Computed values

SiH3N(CH3)2* → SiH2N(CH3)2* + H* on the Si-terminated tetragonal WSi2(112) surface with 4.8 CH3/nm² preadsorbed, surface cell area 1.24 nm² by RPBE//rev-vdW-DF2 (remark: the surface itself rearranges; the reactant is unbound in this method, so this means little) -> activation barrier from the adsorbed reactant 2.29 eV
the reaction CH3CH2I* → CH3CHI* + H* on Rh(111) precovered with 9.9 F per nm², 1.01 nm² cell by harmonic transition-state theory on RPBE//rev-vdW-DF2 -> log10 of the forward rate constant in s⁻¹ (200 °C) 0.5, log10 of the forward rate constant in s⁻¹ (300 °C) 2.6, log10 of the forward rate constant in s⁻¹ (400 °C) 4.0
SiICH3* → CH3* + SiI* on the Mo/Si-terminated tetragonal MoSi2(110) surface by optB88-vdW//rev-vdW-DF2 (remark: the same calculation in rev-vdW-DF2 missed its lab check) -> activation barrier from the adsorbed reactant 1.76 eV
wurtzite GaN in P63mc, Ru on Ga's site, charge 0, spin 1/2, about Cs symmetry, nucleus: N with 3 Ga at 1.91 to 1.95 Å and 1 Ru at 2.03 Å, 2.03 Å from the atom with the most spin, mean of 2 alike by PBEsol on HSE06 geometries -> isotropic ¹⁴N hyperfine coupling a 12.5 MHz, axial ¹⁴N hyperfine coupling b (A∥ = a + 2b) 3.97 MHz, quadrupole coupling eQVzz/h of ¹⁴N -0.45 MHz, net spin on the atom (in its Voronoi cell) 0.080 electrons
gaseous MoCl2(NCMe)2, name: bis(acetonitrile)dichloromolybdenum by ωB97M-V//ωB97X-D3(BJ) (remark: not checked against measurements) -> anion vertical detachment energy (the anion is rearranged) 3.12 eV
the product complex of the gas-phase ligand exchange Nb((CH3)3CN)(N(CH3)2)3 + SiH(CH3)3 → NbH((CH3)3CN)(N(CH3)2)2 + Si(CH3)3(N(CH3)2), singlet by ωB97M-V//ωB97X-D3(BJ) (remark: not checked against measurements) -> enthalpy at 298 K relative to the separated reactants -10.8 kJ/mol
zinc-blende ZnS in F-43m, interstitial Cr, in the growth that favours it most, with chemical potentials relative to the elements of -0.06 eV for Cr by r2SCAN with HSE06 band edges (remark: a lower state may be missing; the defect may not keep this charge in a larger cell; an unsure finite-size correction; not checked against measurements) -> formation energy with Fermi level at valence band top (charge +4) 0.11 eV
Ti interstitial in a-Ru50Zr50, initially placed in the largest voids and relaxed, averaged over sites by PBEsol on r2SCAN geometries (remark: the same calculation in r2SCAN missed its lab check; a learned potential made the glass; some hops end in hardly any well; single hops understate the barrier to diffusion) -> barrier of the easiest single hop 1.23 eV